Calculated properties

When delta-AuSn is calculated with r2SCAN+SOC + Boltzmann transport (remark: the same calculation in r2SCAN missed its lab check), the a-axis phonon-limited resistivity at 295 K is 11.6 uOhm cm, the c-axis phonon-limited resistivity at 295 K is 16.2 uOhm cm and the phonon-limited electrical resistivity at 295 K, averaged over directions is 12.8 uOhm cm. When a metal-ferroelectric-metal stack of (001)-oriented P4mm KNbO3 and Pt(001) electrodes at zero bias (17 cation planes thick, ending in NbO2, fcc Pt strained to fit the film, abrupt single-domain model) is calculated with HSE06 band edges on the r2SCAN+rVV10 line-up (remark: this method missed its lab check; sensitive to the k-mesh; carriers spilled into the film in r2SCAN+rVV10, so barriers and fields reflect a pinned band edge, not the interface), the electron injection barrier at the electrode from which the polarization points away is 0.27 eV, the electron Schottky barrier height with polarization pointing toward the interface is -0.25 eV, the φ_Bp at the interface where P points from the electrode into the film is 2.64 eV and the Φ_p (P pointing toward the interface) is 3.16 eV. When the reaction H2O(g) → OH* + H* (dissociative adsorption; OH goes to the Si atom and H to the C atom) at an atom of a step's edge and a top atom bonded to it (bare C and bare Si) on H-covered 4H-SiC(0001) with bilayer steps, apart from the reacting sites (2.62 nm² slab cell) is calculated with transition-state theory on ωB97M-V//r2SCAN+rVV10 (remark: r2SCAN+rVV10 missed its lab check on barriers), the log10 of the rate constant in s⁻¹ from the adsorbed state at 1100 °C is 11.7, the log10 of the rate constant in s⁻¹ from the adsorbed state at 1350 °C is 11.9 and the log10 of the rate constant in s⁻¹ from the adsorbed state at 1600 °C is 12.0. We ran optB88-vdW//r2SCAN+rVV10 on the reaction C5H9O2* + H2O → tBuCOOH + OH* at a full inhibitor layer of pivalic acid (bound by tBuCOOH + NH2* → C5H9O2* + NH3; 3.4 per nm²) on a-Si3N4 with 4.3 NH2/nm² and 4.3 NH/nm² (lateral cell area: 1.16 nm²) (remark: r2SCAN+rVV10 missed its lab check on layers' densities and losses; a higher saddle may lie on the way; its edge-sharing tetrahedra may be unusually reactive; one patch of a glass that a learned potential made; the slab has a lower form) and found that its reaction barrier from the adsorbed state is 1.03 eV and its E_TS relative to the separated reactants is 0.62 eV. We ran ωB97M-V/SMD//B3LYP-D4 with 12 explicit outer waters on the [Co(OH)(H2O)5]2+ cation in aqueous media (singlet state, octahedral geometry) and found that its average combined charge of the outer solvating waters in the intrinsic atomic orbital scheme is 0.66 e. We ran DD-PBE0 on r2SCAN+rVV10 geometries on rutile-type TiO2 with 1 Zr substituted for Ti per 8 formula units (pseudomorphic (101) layer on RuO2, P-1 symmetry) (remark: not checked against measurements; for one orientation of the dopants) and found that its calculated band gap is 3.20 eV. We ran PBE0-D3(BJ)//ωB97X-D3(BJ) on the gas-phase dissociative ionization e⁻ + SiH2(nBu) → SiH2 + nBu⁺ (rearranged) + 2 e⁻ (remark: not checked against measurements) and found that its minimum energy thermochemically required for the reaction at 0 K is 9.79 eV. We ran PBEsol ΔSCF on r2SCAN+rVV10 geometries on a Cl atom (in Cl2Si; bonded to Si) of reacted Si2Cl6 (split into ClSi (on Ru), 3 × Cl (on Ru) and Cl2Si (on Ru)) on clean Ru(0001) surface (surface coverage 0.99 nm⁻²) (remark: not checked against measurements; other products may be lower) and found that its Cl 2p3/2 BE shift (after adding the work function of the surface without adsorbates, reference: Cl attached to Si in Si2Cl6 vapor) is -2.18 eV. When the reaction H(g) → H(surface) on bare Ni(111) following hydrogen adsorption, 4.8 × 10¹⁴ cm⁻² H added (lateral cell area of 0.62 nm²) is calculated with RPBE//r2SCAN+rVV10 (remark: r2SCAN+rVV10 missed its lab check; its electronic state is in doubt), the mean energy change of the reaction on going from zero to this coverage is -2.65 eV. We ran r2SCAN+rVV10 on tin-doped HfO2, monoclinic P21/c polymorph, 6.25% cation-site doping (+2% biaxial strain relative to the polar phase's (001) plane, lowest-energy orientation for this phase, one Hf30Sn2O64 SQS cell) (remark: not checked against measurements) and found that its mean static k value at fixed strain is 17.3, its clamped out-of-plane static permittivity, with the long and twofold axes both in the film plane is 19.8, its average ion-clamped dielectric constant ε_∞ is 4.55, its lowest eigenvalue of the clamped static dielectric tensor is 14.4, its intermediate principal component of the static permittivity tensor (clamped) is 17.6 and its largest eigenvalue of the static dielectric tensor at fixed strain is 20.0. When solid Zr(C5Me5)(CH6B)3 (CH6B has SMILES [BH3-]C) (molecular crystal structure, sp. gr. P43, primitive cell containing 4 f.u.) is calculated with r2SCAN-D4//rev-vdW-DF2 (remark: the same calculation in rev-vdW-DF2 missed its lab check on differences between like compounds), the E_sub (no ZPE or thermal corrections) is 96.2 kJ mol⁻¹, the estimated sublimation enthalpy ΔH_sub at 298 K (static ΔE_sub − 2RT) is 91.2 kJ mol⁻¹ and the D4 term of the sublimation energy excluding zero-point and thermal effects is 65.9 kJ mol⁻¹. We ran r2SCAN+rVV10 on Ti-substituted ZrO2 with the tetragonal P42/nmc structure and an Ti cation fraction of 6.25% (zero external stress, random alloy modelled by one Zr30Ti2O64 SQS) and found that its average Bader charge per Ti atom is 2.33 e, its average Bader charge per Zr atom is 2.70 e and its average Bader charge per O atom is -1.34 e. We ran r2SCAN+rVV10 on Mn substituting for Mo in free-standing monolayer 2H-MoSe2 and found that its ground-state charge for electron chemical potential at midgap is 0.00 e. We ran RPBE//rev-vdW-DF2 on the reaction AlH* → Al* + H* on Al-terminated γ-TiAl(110) (remark: this method puts whole depositions too far uphill) and found that its energy of reaction with all species adsorbed separately is 0.26 eV. We ran B3LYP-D4/C-PCM on the first transition state (TS1) for breaking the Si-N bond of the Si3N4 model cluster Si(OH)3-N(SiH3)2 with H2F3⁻(aq) (3 further explicit waters, etchant at 1 mol/L, associative path; at this point: Si-F forms) and found that its internuclear distance of the scissile Si–N bond to the leaving group is 1.725 angstrom, its imaginary frequency (absolute value) is 124 cm⁻¹, its forming Si–F bond distance is 2.225 angstrom and its angle of the bond being formed to the leaving-group bond is 83 degrees. When the reaction CHC* + O* → C2* + OH* on Pt(111) is calculated with harmonic transition-state theory on RPBE//rev-vdW-DF2, the log10 of the forward rate coefficient in s⁻¹ per surface site at 200 °C, for unit coverages of the reactants is -1.1, the log10 of the forward rate coefficient in s⁻¹ per surface site at 300 °C, for unit coverages of the reactants is 1.4, the log10 of the forward rate coefficient in s⁻¹ per surface site at 400 °C, for unit coverages of the reactants is 3.2 and the log10 of the backward rate constant in site⁻¹ s⁻¹ at 300 °C and unit coverages is 8.3. When Zr_Mo at a ⟨100⟩-type edge dislocation in molybdenum [Im-3m] (b = ⟨100⟩, line direction ⟨011⟩, slip plane (011), defect spacing of 8.9 Å along the line) is calculated with r2SCAN on PBEsol geometries (remark: this method missed its lab check in other metals), the defect–dislocation binding energy, positive for attraction is 1.27 eV. We ran LAK + Landauer transport on Ru substituting for Al at the Σ3 (111)[1-10] symmetric tilt grain boundary in CsCl-type RuAl (6.49 solute atoms per nm²) (remark: the same calculation in r2SCAN missed its lab check on pure metals' clean boundaries; may not be converged) and found that its impurity-induced excess boundary resistance (resistance × area) is -0.15 fΩ m², its specific resistance is 1.37 fΩ m², its R̄ is 65.6 % and its Landauer conductance per unit area is 0.4775 ×10¹⁵ S/m². We ran r2SCAN+rVV10 on a single layer of Ga2Se3 adopting an α-In2Se3-type lattice (at -1% biaxial strain, in a form with sixfold metals and the middle anion moved along a lattice vector, on the polar form's lattice) (remark: not checked against measurements) and found that its relative energy (polar phase set to zero) is 53.34 meV per 5-atom cell. When the etch step (*Ge)GeF3 + HF(g) + H2O(g) → *GeH + GeF4(g) + H2O(g) (HF breaking the last Ge-Ge back bond, with H2O as the proton's relay; once the site has reacted with 2 HF) on Si0.5Ge0.5(100)-(2×1), with one H on each dimer atom (lateral cell area of 1.22 nm²) is calculated with HSE06-D3(BJ)//r2SCAN+rVV10 (remark: not checked against measurements; one random arrangement of the alloy), the coadsorption energy of the two molecules before reaction (negative = bound) is -0.89 eV, the energy change of reaction, separated reactants to products after desorption is 0.53 eV, the energy of the adsorbed product state with respect to the separated reactants is 0.46 eV and the energy to desorb both gaseous products is 0.06 eV. When the gas-phase dissociative ionization e⁻ + Ru(dmbd) → Ru + dmbd⁺ + 2 e⁻ (dmbd: 2,3-dimethylbutadiene) is calculated with ωB97M-V//ωB97X-D3(BJ) (remark: not checked against measurements; unsure, as CCSD(T) disagrees; an atom's spin-orbit lowering may be too small), the minimum energy thermochemically required for the reaction at 0 K is 10.74 eV. We ran RPBE on r2SCAN geometries on Rh_W in a-WN (averaged over the different sites) (remark: not checked against measurements; a learned potential made the glass; some hops differ from the host atom's; sites were chosen for an easy hop of the host's atom) and found that its defect-pair binding energy with a neighbouring V_W (positive: attractive, negative: repulsive) is -0.33 eV. We ran r2SCAN meta-GGA on the Mo adatom on Mo/Si-terminated A15 Mo3Si(211) (most stable bulk-truncated termination) (remark: not checked against measurements; this ideal face wouldn't be stable in equilibrium) and found that its effective formation energy at 300 °C relative to the stoichiometric bulk crystal is 0.87 eV. We ran r2SCAN-D4//ωB97X-D3(BJ) on gaseous B(SiMe3)Cl2 (name: dichloro(trimethylsilyl)borane) (remark: not checked against measurements) and found that its vertical ionisation energy (VIE) is 9.24 eV, its IP_ad is 8.48 eV, its vertical EA is 0.33 eV, its adiabatic electron affinity EA_ad is 0.75 eV and its anion vertical detachment energy is 1.25 eV. When a Si atom (bonded to 3 O at 1.62 to 1.69 Å and 1 N at 1.67 Å; at the SiO2/HfO2 interface nearest the channel's lower face) in a stack of HfO2/nitrided SiO2 on Si(001) is calculated with r2SCAN ΔSCF on HSE06 geometries (remark: atoms' shifts narrowly missed their lab check; one small model of the interface; the frozen core made Si's shifts 12% too large in test molecules), the core-level shift (CLS) of Si 2p from its mean binding energy at interior sites of the silicon layer is 3.31 eV. We ran r2SCAN+rVV10 on wurtzite AlN with 4.17% Ca and 4.17% Si on the cation sublattice (0 GPa, one Al44Ca2Si2N48 quasirandom supercell, spatially uniform +P to −P switching through P6_3/mmc) and found that its anion switching displacement relative to the cations (mean) is 1.183 angstrom and its path-averaged Z* per anion is -2.98 e. We ran a collision-limit estimate on PBE0-D3(BJ) on the gas-phase reaction CdMe → Cd + Me (remark: not checked against measurements) and found that its upper bound on log10(k∞/s⁻¹) at 200 °C is 9.5, its upper bound on log10(k∞/s⁻¹) at 300 °C is 10.5 and its upper bound on log10(k∞/s⁻¹) at 400 °C is 11.2. When the gas-phase dissociative ionization e⁻ + In(OMe)2 → In(OMe)⁺ + OCH3 + 2 e⁻ is calculated with r2SCAN-D4//ωB97X-D3(BJ) (remark: not checked against measurements), the minimum energy thermochemically required for the reaction at 0 K is 9.43 eV. We ran r2SCAN+rVV10//rev-vdW-DF2 on the elementary step CH3C(CH2)N* → CH3CN* + CH2* on NiSi(111) with mixed Ni/Si termination (remark: the same calculation in rev-vdW-DF2 missed its lab check; the surface itself rearranges) and found that its forward activation barrier from the adsorbed reactant is 1.63 eV. When the reaction CHCHCHCHCH* → CHCHCHCCH* + H* on Cu(111) is calculated with rev-vdW-DF2 (remark: the barrier may be too low, as DFT didn't follow the whole path), the C-H separation at the saddle point for the dissociating bond is 1.72 angstrom, the magnitude of the imaginary vibrational wavenumber at the saddle point, slab kept rigid is 613 cm⁻¹, the net QTAIM charge on the adsorbate in the transition state is -0.95 e and the ΔZPE‡ (forward) is -0.18 eV. We ran r2SCAN meta-GGA on an O atom (neighbours Ga at 1.80 Å (which has 4 O), Zn at 1.89 Å (4 O), Zn at 1.93 Å (4 O); 3.23 Å from the defect) at interstitial H (charge -1; as H on metal; nearest metals Ga at 1.6 Å, Ga at 2.1 Å, Ga at 2.9 Å, Zn at 3.1 Å and Zn at 3.2 Å) in a-GaZnO (Ga:Zn = 2:1) (remark: not checked against measurements; a learned potential made the glass; usually not the lowest form at this charge; includes a lasting rearrangement of the glass; without the cell's charged background, about 0.2 eV higher per unit of positive charge; with the core hole its sign may differ) and found that its initial-state chemical shift of the O 1s binding energy from its mean in the defect-free film is -0.83 eV and its initial-state O 1s core-level binding energy shift relative to the same atom in the defect-free structure is -0.32 eV. When a surface Si atom (bonded to 3 Si, and to Cl of the adsorbate; 0.6 Å below the adsorbate-free surface's top heavy atom; one of 2 alike) beside intact adsorbed HfCl4 on bare Si(100), with buckled dimers (p(2×2)) (coverage 0.85 per nm²) is calculated with PBEsol ΔSCF on r2SCAN+rVV10 geometries (remark: its lab check passed, but had no case like this; at best metastable, as a reacted form is lower), the Si 2p3/2 binding energy (referenced to the vacuum level of the adsorbate-free surface, calibrated to one measured line) is 105.04 eV and the E_B(Si 2p3/2) − E_B(substrate Si 2p3/2) is 0.70 eV.